{"compound": "Cs2SnTe5", "space_group": "No. 140", "method": "r2SCAN", "cell volume per atom [Å3/atom]": 41.4}
{"compound": "ZrAgZn", "space_group": "No. 129", "method": "r2SCAN", "cell volume per atom [Å3/atom]": 17.9}
{"compound": "Hf2Ti3C4", "space_group": "C2/m", "system": "(010) surface, sites: 1", "method": "RPA, on RPBE's structures", "adsorption energy ΔE_ads of Cl at the random-phase approximation (RPA) level [eV]": -2.43}
{"compound": "PtIn", "space_group": "C2/m", "method": "r2SCAN", "net magnetization [Bohr magnetons per atom]": 0.00}
{"compound": "ordered Sn0.5Ge0.5Te", "space_group": "No. 6", "method": "G₀W₀@r2SCAN", "calculated G₀W₀ gap [eV]": 0.28}
{"compound": "CaMgBi", "space_group": "No. 129", "method": "r2SCAN+rVV10", "cell volume per atom [Å3/atom]": 28.4}
{"compound": "IrAsTe", "space_group": "No. 198", "method": "r2SCAN", "D_calc [g cm⁻³]": 10.99, "ΔE vs. competing phases [meV/atom]": -55, "cohesive energy E_c [eV per atom]": 4.58, "measured": "IrAsTe (pyrite type, Pa-3): density 11.19 g/cm³ (298 K, X-ray density)"}
{"compound": "YSc15Mo8O48", "space_group": "No. 42", "method": "r2SCANh", "E_form [eV per atom]": -3.06}